DFT results

We ran ωB97M-V//r2SCAN+rVV10 on MeCHO adsorbed on Si(100)-(2×1), with one H on each dimer atom (coverage 0.85 per nm², intact) (remark: not checked against measurements; at best metastable, as a reacted form is lower in r2SCAN+rVV10) and found that its adsorbate binding energy E_b (more negative = stronger binding) is -0.38 eV.

When H adatom on clean Ni(111) (coverage 1.20 per nm²) is calculated with RPBE (remark: the same calculation in r2SCAN+rVV10 missed its lab check), the adsorbate binding energy E_b (more negative = stronger binding) is -2.68 eV and the E_ads (vs. ½ H2) is -0.40 eV.

We ran r2SCAN+rVV10 on the reaction O-H* + SiMe3(NHSiMe3) → O-SiMe2(NHSiMe3)* + CH4 (first ligand exchange) on amorphous SiO2 with a surface OH density of 4.1 nm⁻² (1.45 nm² cell) (remark: one patch of a glass that a learned potential made) and found that its slab HOMO energy vs. vacuum before reaction is -8.14 eV, its vacuum-referenced LUMO level of the slab prior to the reaction is -1.94 eV, its E_HOMO (slab, vs. vacuum, after reaction, any gas product removed) is -6.28 eV and its E_LUMO − E_vac of the slab after reaction, with any gaseous byproduct removed is -1.64 eV.

We ran transition-state theory on optB88-vdW//r2SCAN+rVV10 on tricarbonyl(trimethylenemethane)ruthenium adsorbed on a full inhibitor layer of trichloro(propyl)silane (bound by Si(nPr)Cl3 → SiC3H7Cl* + 2 Cl*; 1.3 per nm²) on bare Ru(0001) surface (1.57 nm² cell, gas at 10 Pa) (remark: not checked against measurements; the inhibitors move aside, over an unknown barrier; with estimated vibrations) and found that its log10 θ_eq of the intact molecule at 250 °C, neglecting reactions is -2.6.

We ran rev-vdW-DF2 on Te on Se's site in free-standing monolayer 1T-PtSe2 and found that its charge state with the lowest formation energy at midgap E_F is 0.00 e.

We ran DFT (r2SCAN) on a free-standing 0.56 nm diameter [100] nanowire of MoSi2 in I4/mmm (6 atoms per repeat, as Mo2Si4) (remark: partly reconstructed from the ideal cut) and found that its mean relative bond-length change Δd/d_0 on relaxing the ideal bulk-truncated structure is 0.4 % and its greatest width of the nanowire between atomic centres is 4.8 Å.

When S at the O position (S_{O}) in IGZO in P2/m, #10 (Ga and Zn ordered in rows, charge +3, spin 1/2, on the O site with 3 In and 1 Zn at a mean 2.12 Å, about C1 symmetry, nucleus: In with 6 O at 2.13 to 2.23 Å, 3.42 Å from the atom with the most spin) is calculated with DD-PBE0 on HSE06 geometries (remark: this charge is never the stable one; the isotropic part lacks core polarization), the ¹¹⁵In isotropic hyperfine constant is -55.2 MHz and the axial component of the ¹¹⁵In hyperfine tensor, (A∥ − a_iso)/2 is -1.32 MHz.

When the etch step (*Si)2(*SiH)GeH + H2O(g) → (*Si)(*SiH)GeH(OH) + *SiH (H2O breaking the Ge-Si back bond) on Si0.5Ge0.5(100)-(2×1), with one H on each dimer atom (at a site where one Ge atom starts bonded to H at 1.54, Si at 2.40, Si at 2.41, Si at 2.44 Å, 1.22 nm² cell) is calculated with rev-vdW-DF2//r2SCAN+rVV10 (remark: r2SCAN+rVV10 missed its lab check on barriers; one random arrangement of the alloy), the energy barrier from the adsorbed state is 1.73 eV, the transition-state energy relative to the separated reactants is 1.52 eV, the activation energy of the reverse reaction is 0.88 eV and the overall activation energy, taken as the largest climb from any state to a later one is 1.73 eV.

When a ligand-exchange intermediate for ScCl3(g) + AlI3(g) → ScCl2I(g) + AlClI2(g) (singlet, with both the old and the new bonds) is calculated with ωB97X-D3(BJ), the r_Sc–Cl (bond cleaved in the reaction) is 2.45 Å, the Sc-Cl Mayer bond order (bond broken by the reaction) is 0.62, the r_Al–I (bond cleaved in the reaction) is 2.61 Å, the Al-I Mayer bond order (bond broken by the reaction) is 0.68, the distance between the Sc and I atoms that become bonded in the reaction is 2.76 Å and the Mayer bond order of the Sc–I bond formed in the reaction is 0.73.

We ran LAK ΔSCF on r2SCAN geometries on an In atom (with a share of the trapped electrons; neighbours O at 2.02, 2.08 and 2.51 Å; nearest metal In at 2.72 Å; 2.62 Å from the defect) at an O vacancy holding one H (charge -1; as H on metal; the missing O was bonded to 2 In and 2 Ga; nearest metals Ga at 1.9 Å, Ga at 2.4 Å, In at 2.5 Å, In at 2.6 Å and In at 2.7 Å) in a-InGaO (In:Ga = 1:2) (remark: not checked against measurements; a learned potential made the glass; metals trap two of the electrons, and in HSE06 such forms are almost never as stable as charge +1; without the cell's charged background, about 0.2 eV higher per unit of positive charge) and found that its In 3d core-level binding energy shift relative to the In average in the defect-free film is -0.26 eV.

When a shorted metal-ferroelectric-metal structure of Pca2_1 Hf0.5Zr0.5O2(001) with Ta-terminated TaN(111) as top and bottom electrodes (8 cation planes thick, ordered alloy, rock-salt TaN strained to fit the film, abrupt single-domain model, polarization counted from cubic fluorite, polarized from bottom to top, with one O moved from the film's outermost layer into the electrode at the top interface, one per 79 Å², neutral cell) is calculated with r2SCAN+rVV10 (remark: not checked against measurements; an electrode reconstructed; the vacancy moved or changed its form; the defect is spread over several sites), the distance from the moved O to the nearest N (after relaxation) is 2.76 Å.

When the gas-phase reaction W(CO)5(PH3) → W(CO)5 + PH3 is calculated with a collision-limit estimate on PBE0-D3(BJ) (remark: not checked against measurements), the log10 of an upper bound on the high-pressure rate constant in s⁻¹ at 200 °C is -0.6, the log10 of an upper bound on the high-pressure rate constant in s⁻¹ at 300 °C is 2.7 and the log10 of an upper bound on the high-pressure rate constant in s⁻¹ at 400 °C is 5.0.

We ran r2SCAN + Kubo-Greenwood on PBEsol geometries on randomly placed Ge atoms on Si sites in NiSi2 in Fm-3m (2.9 per 100 lattice sites, or 4% of the Si sites, atoms at rest, averaged over directions) (remark: not checked against measurements; the extrapolation to zero broadening is over 20% unsure; may be somewhat high, as the method gives the perfect crystal a resistivity too) and found that its ρ_0 is 5.7 μΩ-cm and its residual resistivity per unit defect concentration is 2.0 μΩ cm per % of sites.

We ran RPBE//r2SCAN+rVV10 on the reaction Mo(CO)6 → Mo(CO)5* + CO* on bare Mo(110) surface (1.12 nm² cell) (remark: r2SCAN+rVV10 missed its lab check on barriers; a higher saddle may lie on the way) and found that its transition-state energy relative to the separated reactants is -1.96 eV.

We ran rev-vdW-DF2 on Al(CH2CHCH2)(C2H5)2/NiAl(110) with mixed Al/Ni termination and found that its ΔE_ZPE upon adsorption is -0.02 eV, its q_Bader(ads) is -0.30 e, its adsorption-induced work function change at a coverage of one adsorbate per 0.94 nm² is -0.54 eV and its highest-frequency harmonic mode of the adsorbate is 3063 cm⁻¹.

When adsorbed SiH3(NiPr2) on a fluorinated monoclinic HfO2 (-111) surface carrying 18.3 F atoms per nm² (coverage 0.76 per nm², intact) is calculated with r2SCAN+rVV10 (remark: not checked against measurements; the surface is metastable, as it has a lower form; a bond of the surface opens), the adsorbate binding energy E_b (more negative = stronger binding) is -0.91 eV.

When the nitrogen-on-oxygen substitutional defect in amorphous indium-gallium-zinc oxide (In:Ga:Zn molar ratio of 2:1:2) (charge -1, as a nitride ion, with N bonded to Zn at 1.90 Å, Zn at 1.90 Å, In at 2.09 Å, In at 2.12 Å) is calculated with DFT (r2SCAN) (remark: a learned potential made the glass), the highest local vibrational mode frequency of the defect (harmonic, frozen host) is 663 cm⁻¹ and the net charge on that N (Bader partitioning) is -1.50 e.

When the reaction Al(CH3CH(CH2)CH3)(Cp)* → Al(CH3CH(CH2)CH3)* + (Cp)* on Al-terminated RuAl(100) is calculated with RPBE//rev-vdW-DF2, the forward barrier E_a,fwd, referenced to the adsorbed reactant is 0.47 eV.

When an O atom (bonded to 1 In, 1 Ga and 1 Zn at 1.83 to 2.05 Å) in amorphous In-Ga-Zn oxide (In:Ga:Zn = 4:2:3) (defect-free, quenched sample 2) is calculated with r2SCAN with semicore states (remark: such values missed their lab check; a learned potential made the glass), the oxygen-17 quadrupolar coupling C_Q is 4.08 MHz.

When an In atom (bonded to 6 O; to 5 O without the defect; 2.99 Å from the defect) at interstitial H (charge -1; as H on metal; nearest metals In at 1.8 Å, In at 2.0 Å, In at 2.9 Å, In at 3.0 Å and Ga at 3.0 Å) in a-In–Ga–Zn–O with cation ratio In:Ga:Zn = 4:1:1 is calculated with DFT (r2SCAN) (remark: such values missed their lab check, which had only other elements; a learned potential made the glass; usually not the lowest form at this charge), the ¹¹⁵In nuclear quadrupole coupling constant (C_Q) is 245 MHz and the asymmetry parameter η of the electric field gradient tensor is 0.49.

We ran DD-PBE0 on a peroxo species hosting self-trapped holes (charge state +2) in amorphous In-Ga-Zn-O (cation composition 1:1:2) (on atoms within a few Å of an O site at the top of the valence band, originally bonded to Zn at 1.93 Å, In at 2.13 Å, Zn at 2.15 Å, In at 2.45 Å) (remark: a learned potential made the glass; not checked against measurements, and a related check on crystals missed; one site in one model; includes a lasting rearrangement of the glass) and found that its (2+/0) level's depth below the conduction band minimum is 2.45 eV and its (2+/0) level relative to the valence band maximum is 1.05 eV.

We ran DFT (r2SCAN) on interstitial Zr (Zr_{i}) in Al3 Zr4 in P6/mmm, #191 (in an open site, not as a dumbbell, lowest such form found) and found that its relaxation volume in a 112-site supercell is 27.1 Å^3 and its Q_Bader(Zr_i) is -0.49 e.

We ran DFT (r2SCAN) on interstitial O in amorphous In-Ga-Zn oxide (In:Ga:Zn = 1:3:6) (at a site where it rests at charge 0 as a peroxide ion, with O bonded to Ga at 1.92 Å, Zn at 2.13 Å, Zn at 2.19 Å, and O bonded to Zn at 2.08 Å, Ga at 2.08 Å) (remark: a learned potential made the glass; not checked against measurements, and a related check on crystals missed; a single hole may be bound too weakly; one site in one model; a lower form of another sort isn't counted) and found that its (0/−) level's depth below the conduction band minimum is 0.81 eV and its (0/−) level relative to the valence band maximum is 0.58 eV.

We ran optB88-vdW//rev-vdW-DF2 on the reaction Ti(N(CH3)2)2CpN* → Ti(N(CH3)2)CpN* + N(CH3)2* on N/Ti-terminated TiN(100) (remark: this method puts whole depositions too far uphill) and found that its energy of reaction with all species adsorbed separately is -0.51 eV.